[r2SCAN] polar orthorhombic (Pca21) Hf0.5Zr0.5O2 with La on 6.25% of the cation sites and Ta on 6.25% of the cation sites, (001) film at +2% biaxial strain, one quasi-random Hf14Zr14La2Ta2O64 cell (remark: not checked against measurements): a = 5.397 Å, unit-cell dimension along the b axis = 5.191 Å, cell parameter c = 5.066 Å
[optB86b-vdW on r2SCAN geometries] TiC (Fm-3m), La migration by the vacancy mechanism, on Ti's site, paired with a vacancy of Ti (remark: not checked against measurements; a lower path may be missing; activation energies built on it missed their lab check): 3D migration barrier = 5.13 eV
[RPBE//r2SCAN+rVV10] TiN(111), with a full layer of NH in the places of the next N, reaction N-Ti(NEtMe)3* + NH3 → N-Ti(NH2)(NEtMe)2* + HNEtMe (co-reactant's ligand exchange; following N-H* + Ti(NEtMe)4 → N-Ti(NEtMe)3* + HNEtMe; the grafted Ti is bonded to one N of the surface), slab model with a 0.93 nm² lateral cell (remark: r2SCAN+rVV10 missed its lab check on barriers; a lower path may exist): activation energy from the adsorbed state = 2.27 eV, transition-state energy relative to the separated reactants = 2.37 eV, activation energy of the reverse reaction starting from an intermediate = 2.54 eV, energetic span of the reaction path, desorption included (largest rise from any state to a later one) = 2.37 eV
[r2SCAN] zincblende SiC, H–B complex (H_i–B_Si), 3C polytype, charge 0, C3v symmetry, atom: the defect's H, with 1 C as neighbours: highest single-atom vibrational wavenumber with all other atoms frozen = 2998 cm-1, second-highest vibrational wavenumber from the single-atom partial Hessian (all other atoms frozen) = 603 cm-1, single-atom vibrational frequency in the softest direction with all other atoms frozen = 602 cm-1
[r2SCAN on HSE06 geometries] beta-Si3N4 (P63/m), B on Si's site next to Ge on Si's site, charge 0, spin 1/2, about Cs symmetry, nucleus: N with 1 B at 1.69 Å, 1 Si at 1.81 Å and 1 Ge at 1.89 Å, with the most spin (remark: in a test radical the isotropic part was over 25% off the all-electron value): ¹⁴N isotropic hyperfine coupling constant = 50.6 MHz, dipolar hyperfine coupling T of ¹⁴N (A∥ = A_iso + 2T) = 34.7 MHz
[a mean-field microkinetic model on rev-vdW-DF2 (worse than guessing on published processes)] thermal atomic layer deposition of Ni2Al3 on the Al-terminated Ni2Al3(10-11) surface from Ni(iPr-amd)2, followed by AlCl3 and then H2, doses: 10 Pa for 2 s then 100 Pa for 10 s then 100 Pa for 10 s, with 5 s purges, iPr-amd: N,N'-diisopropylacetamidinate (remark: this model missed its lab check; the precursor already loosens a ligand as it lands; the model has no sink for the precursor's carbon, so any that stays limits growth; saturation is unsure, as dense layers rebuild the surface; no growth of Ni2Al3, with solid AlN favoured; that may be false, as this functional puts deposition too far uphill): net GPC (Al, 100 °C) = 0.00 atoms/nm², net GPC (Ni, 100 °C) = 0.00 atoms/nm², net GPC (Al, 200 °C) = 0.00 atoms/nm², net GPC (Ni, 200 °C) = 0.00 atoms/nm², net GPC (Al, 300 °C) = 0.00 atoms/nm², net GPC (Ni, 300 °C) = 0.00 atoms/nm²
[r2SCAN] tetragonal GeO2, vacancy–Sb complex (VO–SbGe), charge +1, atom: Ge with 5 O at 1.80 to 1.90 Å, 2.1 Å from the defect (remark: the vacancy's electrons may be shared out unevenly): QTAIM atomic charge of Ge in the ground state = 2.40 e, Ge Bader charge variation ΔQ with respect to the perfect lattice = -0.18 e
[r2SCAN+rVV10] polar orthorhombic (Pca21) HfO2 with Sr on 6.25% of the cation sites and compensating vacancies on 3.12% of the O sites, clamped to the polar phase's (001) plane at +2% biaxial strain, in its own lowest orientation, one quasi-random Hf30Sr2O62 cell (remark: not checked against measurements): shortest cell edge in the pseudocubic setting = 4.976 Å, intermediate pseudocubic lattice parameter = 5.122 Å, largest of the three pseudocubic cell lengths = 5.363 Å
[HISS] an O vacancy with added H near the interface of amorphous HfO2 on amorphous InGaZnO4, 1.1 Å into the amorphous HfO2 from interface 1 (remark: one site in one model; the defect moves or rebonds away from this site; a lower state of another sort isn't counted; a lower structure may be missing; the passivant doesn't stay bonded at the defect; includes a wider rearrangement of the stack; not checked against measurements): H binding energy with EF at the valence band edge of a-InGaZnO4 (free-atom reference, positive = bound) = 6.37 eV, hydrogen binding energy (positive when bound, relative to the free atom) for a midgap Fermi level in amorphous InGaZnO4 = 4.60 eV, binding energy Eb referenced to an isolated H atom, positive for a bound state, for the Fermi level at the conduction band minimum of amorphous InGaZnO4 = 2.82 eV
[PBEsol on r2SCAN+rVV10 geometries] freestanding ZrO2 membrane with (111) faces and 6 cation layers, derived from the polar oIII polymorph (Pca2_1), polar axis c, with 1 × (OH⁻ added on the positive face and H⁺ added on the negative face), doped with 1 Si for Zr per 46 Å² cell, dopants in the outermost cation layer at the polarization's negative face (remark: not checked against measurements; includes a lasting rearrangement of the host): energy to dissolve Si, consuming low cristobalite and producing monoclinic ZrO2 = 0.574 eV per Si
[LAK on r2SCAN geometries] a-InGaZnO (In:Ga:Zn = 1:2:1), O atom (bonded to 1 In and 2 Ga; 3.13 Å from the defect) at an O vacancy (charge +2; the missing O was bonded to 1 In, 1 Ga and 1 Zn; nearest metals Zn at 2.4 Å, Ga at 2.8 Å, In at 2.9 Å, Ga at 3.1 Å and Ga at 3.2 Å) (remark: such values missed their lab check; a learned potential made the glass): C_Q (e²qQ/h) of ¹⁷O = 6.03 MHz
[r2SCAN+rVV10//rev-vdW-DF2] reaction tmm* → CH2C(CH)CH2* + H* on Hf/N-terminated HfN(100), tmm: trimethylenemethane (remark: the same calculation in rev-vdW-DF2 missed its lab check): activation energy from the adsorbed reactant = 1.56 eV
[PBEsol ΔSCF on r2SCAN+rVV10 geometries] bare α-Al2O3(0001), Cl atom (bonded to Al of the surface) of reacted WCl6 (split into Cl5OW (with O from the slab, on Al) and Cl (on Al)), coverage 0.73 per nm² (remark: not checked against measurements; other products may be lower): Cl 2p3/2 core-level shift (CLS) from the line of Cl bound to W in gas-phase WCl6 = -1.76 eV
[r2SCAN] O interstitial in amorphous In-Ga-Zn-O (In:Ga:Zn = 1:3:2), charge -2, as an oxide ion, with O bonded to Ga at 1.84 Å, Ga at 1.88 Å, Zn at 2.00 Å (remark: a learned potential made the glass): highest harmonic vibrational frequency of the defect atoms (host fixed) = 628 cm-1, q_Bader of that O = -1.33 e
[RPBE] a Si dangling bond (backed by two O and one Si) near the interface of SiO2 on Si(111), 1.4 Å into the amorphous SiO2 from interface 1, total charge 0, reaction: Si-H + H′2 → Si-H′ + HH′ (remark: one path at one site in one model; the same calculation in HSE06 missed its lab check): forward activation energy = 1.92 eV, barrier height for the reverse reaction = 1.92 eV, reaction energy ΔEr (EFS − EIS) = 0.00 eV
[HSE06-D3(BJ)//r2SCAN+rVV10] H-terminated Si(111) (one H per surface Si atom), reaction Si-H* + Zr(NMe2)4 → Si-Zr(NMe2)3* + HNMe2 (ligand exchange on a hydrogen-ended surface), simulation box cross-sectional area: 1.15 nm2 (remark: its k-points omit Γ, so the gap may be too wide): position of the reacted slab's lowest empty electronic state relative to E_vac after release of any product gas = -2.41 eV
[RPBE on r2SCAN geometries] NiAl (#221), vacancy-mediated migration of Be, on the Ni sublattice, in a pair with one Ni vacancy (remark: not checked against measurements; an upper bound; activation energies built on it missed their lab check): 3D migration barrier = 2.18 eV, E_saddle,max (solute hops) − E_min (solute–vacancy pair) = 1.13 eV
[HSE06 on r2SCAN geometries] C-doped cubic BN (F-43m) with 6.25% of the N sites substituted (5.3×10²¹ cm⁻³), neutral dopants in a periodic supercell, undoped r2SCAN lattice parameters, without SOC (remark: not checked against measurements): no. of itinerant holes per dopant atom = 1, calculated undoped band-gap energy Eg0 = 5.787 eV
[BEEF-vdW on rev-vdW-DF2 geometries] bare Cu(110), ordered monolayer of the thiol C4H10S (R-SH → RS* + ½ H2, R = butyl), 3.72 molecules per nm², 1 per cell (remark: this kind of calculation missed its lab check; without the metal adatoms that real thiolates bind; such changes were mostly too negative; a thicker slab binds a little more weakly): ΔWF upon coating = -0.64 eV
[HISS] wurtzite GaN (P63mc), P on N's site next to interstitial Ga, net spin 0 μB at charge +3 and 1 μB at charge +2, in a metastable form at charge +3 (remark: one charge is never the lowest (negative U); such barriers missed their lab check, and real ones can be far lower): classical electron-capture energy barrier from the crossing of the configuration-coordinate curves, initial charge +3 = 0.89 eV, Marcus barrier for electron capture in charge state +3 = 0.26 eV, Eb,p (classical, CC diagram, q = +2 before capture) = 0.69 eV, hole capture barrier from Marcus theory (initial charge state +2) = 0.47 eV
[optB86b-vdW on r2SCAN geometries] Ru2Al3 (#139), vacancy-mediated migration of Mg, on the Ru sublattice, in a pair with one Ru vacancy (remark: the same calculation in r2SCAN missed its lab check; an upper bound): Ea for diffusion at constant cv = 2.71 eV
[rev-vdW-DF2//r2SCAN+rVV10] Cl-terminated m-HfO2(-111) (9.2 Cl nm⁻²), ligand transfer Cl* + H(Me2amd) → Me2amd* + HCl (Me2amd = N,N'-dimethylacetamidinate), which hands Me2amd to a top Hf atom (originally bonded to 4 O and 3 Cl), periodic surface cell, 1.31 nm² in area (remark: r2SCAN+rVV10 missed its lab check on barriers; a lower path may exist; a surface atom is also pulled from its site; includes a rearrangement after desorption; includes the strain of a crowded layer; the saddle may be that of another motion): effective barrier including desorption, defined as the largest rise from any state to a later state = 2.15 eV
[r2SCAN on HSE06 geometries] rutile (TiO2), F–F complex (FO–FO), charge +1, spin 1/2, about C1 symmetry, nucleus: O with 3 Ti at 1.86 to 2.04 Å, 2.04 Å from the atom with the most spin (remark: this charge is never the stable one; in a test radical the isotropic part was over 25% off the all-electron value): isotropic hyperfine interaction with the oxygen-17 nucleus = 3.32 MHz, A_dip(¹⁷O) (A∥ = A_iso + 2A_dip) = -1.77 MHz
[transition-state theory with Eckart tunneling on PW6B95-D3(BJ)//ωB97X-D3(BJ)] the gas-phase protolysis InCp + CH3OH → In(CH3O) + CpH (remark: the same calculation in ωB97M-V missed its lab check on rates): log10(k∞/cm³ molecule⁻¹ s⁻¹) at 100 °C = -23.1, log10(k∞/cm³ molecule⁻¹ s⁻¹) at 200 °C = -21.1, log10(k∞/cm³ molecule⁻¹ s⁻¹) at 300 °C = -19.7, log10(k∞/cm³ molecule⁻¹ s⁻¹) at 400 °C = -18.7
[rev-vdW-DF2] SiH3SiHSiH3 on Si-terminated NiSi2(111) with 1.7 preadsorbed PF3 per nm², slab area 1.15 × 10⁻¹⁴ cm² per cell (remark: an adsorbed state may be short-lived): adsorbate net charge from Bader charge analysis = 0.01 e, adsorption-induced work function shift Δφ = 0.09 eV, wavenumber of the stiffest harmonic adsorbate mode = 2141 cm-1
[PBE0-D3(BJ)//ωB97X-D3(BJ)] gas-phase reaction Zr(N(CH3)2)4 + C6H5OH → Zr(OC6H5)(N(CH3)2)3 + HN(CH3)2, second reactant: a molecular model of a phenolic hydroxyl; surface modeled: an oxidised carbon mask, or a resist (remark: not checked against measurements): molar reaction enthalpy ΔrH at T = 298 K = -78.3 kJ/mol
[HSE06 on r2SCAN geometries] K_i in amorphous HfAl2O5, electron chemical potential at midgap (remark: not checked against measurements; a learned potential made the glass): equilibrium charge state = 1 e
[PBEsol] Rh (#225), S randomly substituted for Rh, concentration of 5.8 per 100 host sites (remark: many defects may have changed form on relaxing): typical S–S nearest-neighbor distance = 3.58 Å, typical shortest S–Rh distance for each S atom = 2.29 Å, typical Rh–Rh nearest-neighbor distance = 2.64 Å
[r2SCAN ΔSCF] amorphous Ga-Zn-O with Ga:Zn = 1:2, Ga atom (neighbours O at 1.83, 1.84, 1.87 and 1.89 Å; nearest metal Zn at 3.08 Å; 1.97 Å from the defect) at an O vacancy (charge +2; the missing O was bonded to 1 Ga and 2 Zn; nearest metals Zn at 2.0 Å, Ga at 2.0 Å, Zn at 2.2 Å, Ga at 3.2 Å and Zn at 3.2 Å) (remark: not checked against measurements; a learned potential made the glass; includes a lasting rearrangement of the glass; without the cell's charged background, about 0.2 eV higher per unit of positive charge): Ga 2p BE shift vs. mean Ga BE of the defect-free film = 0.28 eV
[harmonic transition-state theory on r2SCAN+rVV10//rev-vdW-DF2] the reaction SiH2Cl2* → SiH2Cl* + Cl* on Si-terminated NbSi2(10-12) precovered with 7.8 CH3 per nm², 1.53 nm² cell (remark: the same calculation in rev-vdW-DF2 missed its lab check on clean surfaces' barriers; the surface itself rearranges; the layer rearranges into a higher form than its reference, and a lower one may exist; may include a further rebuilding of the surface): log10 of the reverse rate coefficient in s⁻¹ per surface site at 300 °C, for unit coverages of the reacting species = 0.9
[r2SCAN] wurtzite AlN, Hf–B complex (HfAl–BAl), q = -1 (remark: the ground state's spin is unsure): net Bader charge of one aluminum atom located 4.4 Å from the centre of the defect = 2.40 e, net Bader charge of one aluminum atom located 4.5 Å from the centre of the defect = 2.40 e, net Bader charge of one aluminum atom located 5.0 Å from the centre of the defect = 2.40 e, net Bader charge of one nitrogen atom located 5.5 Å from the centre of the defect = -2.40 e, net Bader charge of one nitrogen atom located 5.9 Å from the centre of the defect = -2.40 e
[HISS] O vacancy with added F near the amorphous HfO2/amorphous SiO2 interface, z = 5.5 Å into amorphous SiO2, with z = 0 at interface 1 (remark: one site in one model; not checked against measurements): ΔE_pass relative to F2 molecules, EF at mid-gap of a-HfO2 (negative = exothermic) = -4.00 eV, energy change on passivation from HF, evolving 1/2 H2, with the Fermi level at midgap of amorphous HfO2 (exothermic < 0) = -0.96 eV